DFT results

r²SCAN on HSE06 geometries run on ordered Hf0.5Zr0.5O2 in Pc, W_Hf-H_i, polar orthorhombic phase, Hf and Zr in alternate (001) planes, charge -1, spin 1, about C1 symmetry, nucleus: O with 2 Zr at 2.01 to 2.14 Å, 1 W at 2.05 Å and 1 H at 2.30 Å, 2.05 Å from the atom with the most spin (remark: in a test radical the isotropic part was over 25% off the all-electron value) finished: ¹⁷O isotropic hyperfine coupling constant = -9.60 MHz, anisotropic ¹⁷O hyperfine coupling constant b (A∥ = a + 2b) = 3.18 MHz
DD-PBE0 on HSE06 geometries run on quartz (silica) in P3221, Ga_Si-Ge_Si, charge 0, spin 1/2, about C1 symmetry, nucleus: O with 1 Si at 1.60 Å and 1 Ga at 1.78 Å, 2.75 Å from the atom with the most spin (remark: HSE06, which gave the structure, may spread the hole too far) finished: ¹⁷O isotropic hyperfine coupling constant = -9.29 MHz, anisotropic ¹⁷O hyperfine coupling constant b (A∥ = a + 2b) = -4.55 MHz, ¹⁷O NQCC = -5.02 MHz, Voronoi spin population of the atom = 0.022 electrons
HSE06 run on α-alumina, Ir_Al, charge +1, spin 1/2, about C3 symmetry, nucleus: O with 3 Al at 1.85 to 2.01 Å and 1 Ir at 1.97 Å, 1.97 Å from the atom with the most spin, mean of 3 alike finished: ¹⁷O isotropic hyperfine coupling constant = -5.64 MHz, anisotropic ¹⁷O hyperfine coupling constant b (A∥ = a + 2b) = -9.47 MHz, ¹⁷O NQCC = -4.93 MHz, electric field gradient asymmetry parameter = 0.47, Voronoi spin population of the atom = 0.051 electrons, s-projected spin magnetization within the atom's PAW sphere = 0.001 electrons
DD-PBE0 on HSE06 geometries run on monoclinic zirconia in P21/c, Se_O, charge +1, spin 1/2, on the O site with 3 Zr at a mean 2.09 Å, about C1 symmetry, nucleus: O with 3 Zr at 2.09 to 2.20 Å, 2.58 Å from the atom with the most spin (remark: this charge is never the stable one) finished: ¹⁷O isotropic hyperfine coupling constant = -11.6 MHz, anisotropic ¹⁷O hyperfine coupling constant b (A∥ = a + 2b) = -7.32 MHz, ¹⁷O NQCC = -1.28 MHz, Voronoi spin population of the atom = 0.045 electrons
DD-PBE0 on HSE06 geometries run on monoclinic HfO2 in P21/c, C on O's site next to W on Hf's site, charge -1, spin 1/2, on the O site with 4 Hf at a mean 2.20 Å, about C1 symmetry, nucleus: O with 1 W at 2.00 Å and 2 Hf at 2.05 to 2.12 Å, 2.0 Å from the atom with the most spin finished: ¹⁷O isotropic hyperfine coupling constant = 3.28 MHz, anisotropic ¹⁷O hyperfine coupling constant b (A∥ = a + 2b) = -6.02 MHz, ¹⁷O NQCC = -2.43 MHz, Voronoi spin population of the atom = 0.059 electrons
r²SCAN on HSE06 geometries run on β-gallium oxide in C2/m, K_Ga, charge +2, spin 2, on the Ga site with 4 O at a mean 1.84 Å, about C1 symmetry, nucleus: O with 3 Ga at 2.00 to 2.04 Å and 1 K at 2.26 Å, 3.79 Å from the atom with the most spin (remark: a lower, rearranged state exists; the ground state is unsure; in a test radical the isotropic part was over 25% off the all-electron value) finished: ¹⁷O isotropic hyperfine coupling constant = -21.4 MHz, anisotropic ¹⁷O hyperfine coupling constant b (A∥ = a + 2b) = -27.8 MHz
r²SCAN on HSE06 geometries run on zircon-type hafnium silicate, P_Si-v_Hf, charge 0, spin 1/2, about C1 symmetry, nucleus: O with 1 Si at 1.70 Å and 1 Hf at 2.36 Å, with the most spin (remark: this charge is never the stable one; in a test radical the isotropic part was over 25% off the all-electron value) finished: ¹⁷O isotropic hyperfine coupling constant = -87.9 MHz, anisotropic ¹⁷O hyperfine coupling constant b (A∥ = a + 2b) = -121 MHz
r²SCAN on HSE06 geometries run on magnesium oxide in Fm-3m, Ga_Mg-Ga_Mg, charge -1, spin 1/2, about C2h symmetry, nucleus: O with 5 Mg at 2.01 to 2.11 Å, 2.44 Å from the atom with the most spin, mean of 2 alike (remark: this charge is never the stable one; in a test radical the isotropic part was over 25% off the all-electron value) finished: ¹⁷O isotropic hyperfine coupling constant = -58.9 MHz, anisotropic ¹⁷O hyperfine coupling constant b (A∥ = a + 2b) = -7.19 MHz